DFT results

At the HSE06 level, the point defect W<sub>V</sub> in V<sub>3</sub>S<sub>4</sub> [P6<sub>3</sub>/m] (1 in 12) shows a substitution energy of 1.14 eV. At the PBEsol level, the point defect Fe<sub>Ni</sub> in CoNi<sub>2</sub>Cu<sub>3</sub>Al<sub>6</sub> [Cmmm] (1 in 4) shows a density of states within about 0.4 eV of the Fermi level of 0.386 states/eV per atom and a spin polarisation near the Fermi level of -3.36 %. According to evGW@r2SCAN, the neutral point defect Sb<sub>Ga</sub> (site 2 of 4) in Ga<sub>4</sub>AlAsSb<sub>4</sub> [Cm] (30-atom cell) has a theoretical widest gap near the Fermi level of 0.483 eV. At the r2SCAN level, the (11-20) facet of V<sub>2</sub>AlN [P6<sub>3</sub>/mmc] (7.1 Å film) shows a mean distance to the nearest neighbour of 2.105 Å, a distance between the film's outermost nuclei of 5.938 Å and a shortest distance between two atoms of 1.857 Å.